Computed values

With r2SCAN on r2SCAN+rVV10 geometries, we obtain for a C atom (in C5H3F6O2; bonded to H, O and 2 C) of reacted hexafluoroacetylacetone (enol) (turned into C5H3F6O2 (with H from the slab, on Si)) on Si(100)-(2×1), with one H on each dimer atom (coverage 0.85 per nm²) (remark: other products may be lower) a Bader charge on C in the ground state of 0.57 e, a final-state Bader charge of C, including the core-hole charge of -0.52 e and a Bader electrons gained by the adsorbate upon core-hole creation (overestimates the charge transfer) of 0.16.

With hybrid DFT (HSE06), we obtain for Tc_Mg in MgO (ground-state configuration in each charge state) (remark: not checked against measurements) a ΔV_rel (q = +1, EF = EV) of 2.8 Å^3 and a trace of the relaxation volume tensor for q = +1, EF at the CBM of 13.2 Å^3.

With HSE06 on r2SCAN geometries, we obtain for an O atom (bonded to 3 In and 1 Ga; 3.77 Å from the defect) at interstitial H (charge +1; as a hydroxyl; nearest metals Ga at 2.5 Å, In at 2.6 Å, In at 2.6 Å, Zn at 2.8 Å and In at 2.9 Å) in amorphous In-Ga-Zn oxide (In:Ga:Zn = 2:1:1) (remark: such values missed their lab check; a learned potential made the glass) a ¹⁷O quadrupole coupling constant (C_Q) of 2.78 MHz.

With LAK on r2SCAN geometries, we obtain for an O atom (bonded to 2 In and 2 Zn at 1.94 to 2.17 Å) in amorphous InGaZnO4 (non-defective cell, melt-quench realization 1) (remark: such values missed their lab check; a learned potential made the glass) a ¹⁷O quadrupole coupling constant (C_Q) of 1.62 MHz.

Calculations on Mg_Si in zinc-blende GeSi with DD-RSH-CAM (remark: may be too deep; a charge may not be stable; a less sure level) yield an acceptor ionization energy (0/−) of 0.49 eV and a trap depth Ec − Et (0/−) of 0.52 eV.

With PBEsol + harmonic transition-state theory on rescaled r2SCAN geometries and vibrations, we obtain for fluorine hopping between interstitial positions in AlIr in Pm-3m, No. 221 (in 1 bar HF + 1 bar H2, dilute limit assumed, compound phases excluded) (remark: not checked against measurements; the real crystal is probably full of vacancies, unlike this ideal one) a log₁₀[Φ/(atoms m⁻¹ s⁻¹)] at 100 °C of -50.8, a log₁₀[Φ/(atoms m⁻¹ s⁻¹)] at 400 °C of -20.2 and a log₁₀[Φ/(atoms m⁻¹ s⁻¹)] at 800 °C of -5.9.

Calculations on RuOF adsorbed on Ru(0001) precovered with 7.9 O per nm² (1.02 nm² cell) with rev-vdW-DF2 yield a total net Bader charge summed over the adsorbate atoms of -0.35 e, a ΔΦ_ads of 0.27 eV and a highest adsorbate normal-mode frequency (harmonic approximation) of 682 cm⁻¹.

Calculations on cleavage on the (11-20) plane of TaN in P-6m2 (WC-type structure, cut between atomic planes 1.47 Å apart, with Ta and N outermost on both sides) with DFT (r2SCAN) (remark: not checked against measurements; r2SCAN probably overstates the clean faces' magnetism) yield a relaxed cleavage energy (sum over both faces, 1×1 cell) of 6.81 J m-2, a rigid W_sep (both faces together, unrelaxed) of 7.94 J m-2, a critical cleavage stress σc for rigid separation of 67.7 GPa, a separation δ at maximum traction of 0.55 angstrom and a rigid decohesion energy per bond crossing the cleavage plane of 1.82 eV.

With HSE06 (relaxed in HSE06), we obtain for vacant O site in amorphous In–Ga–Zn oxide (In:Ga:Zn = 1:3:2) (realization no. 2 of the 168-atom cell, electron chemical potential at the CBM, atomic reference ½O2) (remark: a learned potential made the glass; not checked against measurements) a site-minimum formation energy, charge 0 of 2.65 eV.

Calculations on gaseous OH (name: hydroxyl radical) with B2GP-PLYP-D3(BJ)//ωB97X-D3(BJ) yield an adiabatic electron affinity of 1.74 eV.

Calculations on the bimolecular gas-phase exchange GaF3 + TiCl4 → GaClF2 + TiCl3F with ωB97X-D3(BJ) yield a reaction entropy change ΔS at 298 K and a pressure of 1 bar of 21.1 J/(mol K) and a ZPE contribution to the enthalpy of reaction of 0.4 kJ mol⁻¹.

With hybrid DFT (HSE06), we obtain for Ni_i in B4C in Cm, No. 8 a r_min(Ni–C), charge state q = +2 of 2.01 angstrom, a r_min(Ni–B), charge state q = +1 of 1.99 angstrom, a r_min(Ni–B), charge state q = 0 of 2.00 angstrom and a r_min(Ni–B), charge state q = -2 of 1.94 angstrom.

Calculations on a surface Ru atom (bonded to 6 Al and 4 Ru, and to O and Si of the adsorbate; 0.2 Å above the adsorbate-free surface's top heavy atom) beside reacted Si(OEt)4 (split into C6H15O3Si (on Al and Ru) and C2H5O (on Al and Ru)) on bare RuAl(110) surface (adsorption density 1.00 nm⁻²) with r2SCAN ΔSCF on r2SCAN+rVV10 geometries (remark: its lab check passed, but had no case like this; other products may be lower) yield a Ru 3d5/2 BE shift from the substrate signal of 0.34 eV, a Ru 3d5/2 BE shift from the substrate line (initial-state part only) of 0.36 eV and a relaxation contribution to the Ru 3d5/2 chemical shift with respect to the substrate peak of -0.02 eV.

With RPBE//r2SCAN+rVV10, we obtain for the etch reaction GaF3(s) + 2 NH3(g) → GaF3(NH3)2(g) of GaF3 (bulk) in R-3c (remark: only r2SCAN+rVV10 has a lab check's verdict) an overall reaction energy, normalized per atom removed of -0.79 eV.

Calculations on an isolated pair of neutral V and Ag atoms (lowest electronic state found, relative to the separate atoms) with scalar-relativistic r2SCAN (remark: not checked against measurements; r2SCAN's free V atom has a configuration that isn't the lowest in CCSD(T)) yield an interatomic potential energy U(r) at r = 0.9 Å of 198.7 eV, an interatomic potential energy U(r) at r = 1 Å of 124.9 eV, an interatomic potential energy U(r) at r = 1.1 Å of 79.81 eV, an interatomic potential energy U(r) at r = 1.2 Å of 51.66 eV, an interatomic potential energy U(r) at r = 1.3 Å of 33.52 eV and an interatomic potential energy U(r) at r = 1.4 Å of 21.54 eV.

With LAK + Boltzmann transport with a constant relaxation time, we obtain for AsRh in Pnma, No. 62 (r2SCAN-optimized geometry with lattice parameters b < a < c) (remark: the same calculation in r2SCAN missed its lab check on Hall coefficients for a constant mean free path; the mean Hall coefficient's sign depends on the scattering that is assumed) a normal Hall coefficient at 295 K (low field along a, negative for n-type conduction) of 2.28 ×10⁻¹⁰ m³/C, a weak-field ordinary Hall coefficient at 295 K with the magnetic field along the b axis of -0.683 ×10⁻¹⁰ m³/C, a 295 K low-field ordinary Hall coefficient (B along c, electrons negative, holes positive) of 10.0 ×10⁻¹⁰ m³/C and a 295 K ordinary Hall coeff. (low field, avg. over directions, − for electrons, + for holes) of 3.88 ×10⁻¹⁰ m³/C.

Calculations on Li3Au in Fm-3m with PBEsol + Boltzmann transport with electron-phonon scattering (remark: the same calculation in r2SCAN missed its lab check; the lattice has imaginary phonons at 295 K in one or more functionals; the phonons aren't converged) yield a ρph(295 K) of 22.7 μΩ cm and a carrier mean free path of the electrons at 295 K, as the ρλ product over the electron-phonon resistivity of 5.34 nm.

Calculations on gaseous Rh(hfac)(CO) (name: carbonyl(hexafluoroacetylacetonato)rhodium) with ωB97M-V//ωB97X-D3(BJ) yield a Rh 4d character of the added electron's orbital in the geometry-optimised anion of 81 %, a Rh 5s character of the added electron's orbital in the geometry-optimised anion of 16 % and a root-mean-square (RMS) radius of the orbital occupied by the extra electron in the geometry-optimized anion of 1.2 angstrom.

Calculations on SiH3SiH2SiH2* on Si-terminated t-MoSi2(112) with optB88-vdW//rev-vdW-DF2 (remark: the same calculation in rev-vdW-DF2 missed its lab check) yield a formation energy w.r.t. SiH4(g) + H2(g) of -1.06 eV.

With ωB97M-V//ωB97X-D3(BJ), we obtain for gaseous GaCl (name: gallium monochloride) an energy of the optimised cation relative to the vertically ionised molecule of -0.07 eV.

With rev-vdW-DF2//r2SCAN+rVV10, we obtain for the reaction Si2Cl6 → Si2Cl5* + Cl* at a full inhibitor layer of (dimethylamino)trimethylsilane (bound by SiMe3(NMe2) → SiC5H14N* + ½ H2; 2.0 per nm²) on clean tungsten (110) surface (cell footprint 1.48 nm²) (remark: not checked against measurements; from a constrained structure, not a true saddle; the inhibitors move aside, over an unknown barrier; the top may be a constrained point on the way into the layer) a TS energy relative to separated reactants of 0.84 eV and a ΔETS = ETS(with inhibitor) − ETS(without inhibitor), best site on each surface of 1.38 eV.

With r2SCAN-D4/SMD//B3LYP-D4 with no outer waters, we obtain for the reaction [NbO(OH)3(H2O)2] + NH3 ⇌ [NbO(NH3)(OH)3(H2O)] + H2O in aqueous solution (remark: not checked against measurements, and ωB97M-V/SMD's mean absolute error on binding constants is 8.1 log units) a logarithm of the equilibrium constant (log_10 K) at 25 °C of 3.1.

Calculations on Si-terminated NbSi2(10-12) with one Nb atom 4.1 Å below the surface replaced by As with rev-vdW-DF2 (remark: this method missed its lab check on pure metals; metastable, as a structure with a displaced host atom lies lower) yield an As-on-Nb defect formation energy E_f (chemical potentials: gas-phase AsH3 − 3/2 H2 for As, elemental solid for Nb) of 3.30 eV.

With DFT (PBEsol), we obtain for AuCu3-type In3Sc in Pm-3m, No. 221 (r2SCAN lattice parameters and atomic positions) a G/A (ballistic) across (001) of 0.693 ×10¹⁵ S/m², a G/A (ballistic) across (110) of 0.690 ×10¹⁵ S/m² and a G/A (ballistic) across (111) of 0.678 ×10¹⁵ S/m².